restructured amorphous Si3N4 with fluorine and NH, one impact of a neutral 15 eV Ar atom, incident along the surface normal, impact point 0.1 Å from the centre of the widest gap among the topmost atoms, path 0.24 Å from H at 1.7 Å below the top and 0.37 Å from N at 2.5 Å below the top, substrate at 0 K, snapshot at maximum force on the projectile by r2SCAN molecular dynamics (remark: one trajectory, not a mean; a learned potential made the glass) → force experienced by the projectile 13.0 eV/Å, distance between the projectile and the nearest N atom 1.96 Å, projectile depth below the topmost host atom (negative if above) 0.96 Å
non-crystalline In-Ga oxide of metal composition In:Ga = 1:1, O atom (neighbours Ga at 1.89 Å (which has 4 O), Ga at 1.92 Å (4 O), Ga at 1.97 Å (5 O); 2.43 Å from the defect) at an O vacancy holding one H (charge +1; as H on metal; the missing O was bonded to 3 Ga; nearest metals Ga at 1.7 Å, Ga at 2.0 Å, Ga at 2.3 Å, Ga at 3.3 Å and In at 3.5 Å) by HSE06 ΔSCF on r2SCAN geometries (remark: not checked against measurements; a learned potential made the glass; without the cell's charged background, about 0.2 eV higher per unit of positive charge) → ΔEB(O 1s) with respect to the pristine-film O average 1.06 eV
amorphous indium gallium zinc oxide with an atomic ratio of In:Ga:Zn = 1:4:1, O atom (bonded to 2 Ga and 1 Zn at 1.81 to 1.95 Å), defect-free, melt-quenched sample 6 by HSE06 on r2SCAN geometries (remark: such values missed their lab check; a learned potential made the glass) → ¹⁷O quadrupolar coupling constant C_Q 5.18 MHz
alpha-quartz silica, Tc at the Si position (Tc_{Si}), charge +1, spin 1, about C2 symmetry, nucleus: Tc with 4 O at 1.80 Å, part of the defect and with the most spin by DD-PBE0 on HSE06 geometries → atomic spin population (Voronoi partitioning) 1.431 electrons
cyclo-C(CO)CHCHCHCH adsorption structure on Pt(111) by rev-vdW-DF2 → ΔE_ZPE,ads 0.01 eV, net Bader charge of the adsorbate 0.03 e, Δφ on adsorption at 1.29 nm² per adsorbate -0.63 eV, highest harmonic vibrational frequency of the adsorbate 3092 cm^-1
the reaction Mo((CH3)3CN)2(N(CH3)2)2* → Mo((CH3)3CN)2(CH3NCH2)(N(CH3)2)* + H* on Mo(110) precovered with 4.6 CO per nm², 1.75 nm² cell by harmonic transition-state theory on optB88-vdW//rev-vdW-DF2 (remark: the same calculation in rev-vdW-DF2 missed its lab check on clean surfaces' barriers; any barrier to entering the layer is left out; may be too fast, as any rise to the separated fragments isn't counted) → log10 of the reactive sticking coefficient at 300 °C, neglecting site blocking by the layer 0.0
amorphous In-Ga-Zn oxide (In:Ga:Zn = 2:1:1), O atom (neighbours Ga at 1.87 Å (which has 5 O), In at 2.08 Å (4 O), In at 2.21 Å (5 O); 1.61 Å from the defect) at an O vacancy (charge +2; the missing O was bonded to 2 In, 1 Ga and 1 Zn; nearest metals In at 2.1 Å, Ga at 2.4 Å, In at 2.7 Å, Zn at 2.7 Å and In at 3.5 Å), 1 eV broadening, energy scale calibrated to ZnO's measured peak by r2SCAN with half a core hole (remark: not checked against measurements; a learned potential made the glass) → O K-edge XAS peak cross-section (1st of 4 peaks) 1.22 Mb, peak absorption cross section at the oxygen K edge (2nd peak out of 4) 0.76 Mb, maximum cross-section of the 3rd of 4 peaks in the O K-edge absorption spectrum 0.55 Mb, photoabsorption cross-section σ at O K-edge peak 4 of 4 0.53 Mb
cassiterite (tin dioxide), Mo at the Sn position (Mo_{Sn}), charge 0, spin 1, about C2h symmetry, nucleus: O with 1 Mo at 2.03 Å and 2 Sn at 2.07 to 2.08 Å, 2.03 Å from the atom with the most spin, mean of 2 alike by DD-PBE0 on HSE06 geometries → ¹⁷O isotropic hyperfine coupling constant 1.95 MHz, ¹⁷O dipolar hyperfine coupling T (A∥ = a_iso + 2T) 1.20 MHz, oxygen-17 quadrupole coupling constant (QCC) 4.88 MHz, atomic spin population (Voronoi partitioning) 0.047 electrons